monoclinic HfO2 in P21/c, no. 14, Ta–Mg complex (TaHf–MgHf), in its lowest form at each charge by DD-r²SCAN (remark: the pair may not be bound; the supercell may bias an open shell's anisotropy; not checked against measurements) -> lowest principal value of the elastic dipole tensor for q = -3, EF = E_VBM (positive = expansive) -1.9 eV, intermediate principal value of the elastic dipole tensor (positive = expansive) for charge state -3, Fermi level at the VBM 3.9 eV, P_max(q = -3, EF = E_VBM), largest eigenvalue of the elastic dipole tensor (positive = expansion) 14.9 eV